Calculated properties

1. polar orthorhombic hafnium oxide (Pca2₁, #29), oxygen-site sulfur (SO), 4a site, nearest neighbours 3 Hf + 1 O, d_avg = 2.21 Å: r²SCAN (remark: this charge state isn't settled) S–Hf nearest-neighbour bond length for charge -2 2.39 Å, Δr(S) from the lattice site, q = -2 0.35 Å, S–Hf nearest-neighbour bond length for charge -4 2.38 Å, Δr(S) from the lattice site, q = -4 0.37 Å